Task: estimate the DFT-r2SCAN result for YNi5Ge3 (space group Pnma).
Answer: B_0 160 GPa

Q: What does DFT-r2SCAN give for calcium diazide (Ca(N3)2) (space group Fddd)?
A: The B_0 is 52 GPa.
Experiment gives it a bulk modulus of 31 GPa.

Task: estimate the r2SCAN+U result for In2Fe2Bi2O9 (space group Pbam).
Answer: B_0 73 GPa

Task: estimate the r2SCAN+rVV10 result for barium squarate (BaC4O4) (space group I4/mcm).
Answer: B_0 57 GPa

Task: estimate the DFT-r2SCAN result for MoSc2O6 (space group P42/mnm).
Answer: B_0 196 GPa

Task: estimate the DFT-r2SCAN result for Ba4ZrRu3O12 (space group R-3m).
Answer: B_0 132 GPa

Q: What does r2SCAN+U+rVV10 give for VZrCl6 (space group P-31c)?
A: The B_0 is 17 GPa.

Q: What does r2SCAN+U give for double perovskite strontium nickel molybdate (space group I4/m)?
A: The B_0 is 152 GPa.

Q: What does DFT-r2SCAN give for LaHgAl (space group C2/m)?
A: The B_0 is 64 GPa.

Q: What does r2SCAN+rVV10 give for ZnBeGe2N4 (space group I-4)?
A: The B_0 is 200 GPa.

Q: What does r2SCAN+rVV10 give for GaBi2Te (space group P4/mmm)?
A: The B_0 is 50 GPa.

Task: estimate the r2SCAN+U result for W3Hg2O8 (space group P63mc).
Answer: B_0 159 GPa

Q: What does DFT-PBEsol give for La2Cu2Tl (space group Cmmm)?
A: The B_0 is 60 GPa.

Task: estimate the r2SCAN+U result for SnMnCaO4 (space group Imma).
Answer: B_0 129 GPa

Q: What does r2SCAN+rVV10 give for Ta2Bi4O11 (space group P-1)?
A: The B_0 is 95 GPa.

Task: estimate the DFT-r2SCAN result for CdLuCsTe3 (space group Cmcm).
Answer: B_0 20 GPa

Task: estimate the r2SCAN+U result for manganese gallium oxide (MnGa2O4) (space group Fd-3m).
Answer: B_0 185 GPa

Q: What does DFT-r2SCAN give for FeCaOSe (space group Pnma)?
A: The B_0 is 65 GPa.

Q: What does DFT-r2SCAN give for GaAu (space group Pnma)?
A: The B_0 is 101 GPa.

Q: What does DFT-r2SCAN give for Au4SiO4 (space group P42/n)?
A: The B_0 is 90 GPa.

Task: estimate the r2SCAN+rVV10 result for ZnPt2Ca2 (space group Immm).
Answer: B_0 91 GPa

Task: estimate the DFT-r2SCAN result for Mn8H5 (space group P-3m1).
Answer: B_0 79 GPa

Q: What does DFT-r2SCAN give for Ga5As3Te3 (space group Pmm2)?
A: The B_0 is 49 GPa.

Q: What does r2SCAN+U give for Ni5O8 (space group R-3m)?
A: The B_0 is 131 GPa.